Simulation summary

Ba2WN3 (P-1) / r²SCAN / mean phonon frequency (Ba): 95 cm-1 / mean phonon frequency (W): 180 cm-1 / mean phonon frequency (N): 439 cm-1